DFT results

- NiSe₂ [No. 164], biaxial ε∥ = +2.4%, (0001) plane: r2SCAN+D3(BJ) (remark: without LO-TO splitting) maximum zone-center phonon frequency (no LO-TO splitting) 264 cm^-1